Computed values

When Pd5TlS in P4/mmm is calculated with DFT (r2SCAN), the net moment is 0.00 μB per atom.
We ran DFT (r2SCAN) on tetragonal ScTiSn in P4/nmm, #129 (remark: the magnetic order is undecided) and found that its net moment is 0.00 μB per atom.
When tetragonal NdZn$_{11}$ in I4$_{1}$/amd, #141 is calculated with DFT (r2SCAN) (remark: 4f moments left out), the net moment is 0.00 μB per atom.
When hexagonal Zr$_{5}$AlPb$_{3}$ in P6$_{3}$/mcm, #193 is calculated with DFT (r2SCAN), the net moment is 0.00 μB per atom.
We ran DFT (r2SCAN) on hexagonal CaLaIn in P6$_{3}$/mmc, #194 and found that its net moment is 0.00 μB per atom.
When triclinic Sr$_{7}$Mn$_{4}$FeSb$_{4}$O$_{24}$ in P1, #1 is calculated with hybrid DFT (HSE06) (remark: the magnetic order is undecided), the net moment is 0.30 μB per atom.
We ran hybrid DFT (HSE06) on tetragonal CaLaFeO$_{4}$ in I4mm, #107 and found that its net moment is 0.00 μB per atom.
When orthorhombic LaThCo$_{4}$ in Pmmm, #47 is calculated with DFT (r2SCAN), the net moment is 0.00 μB per atom.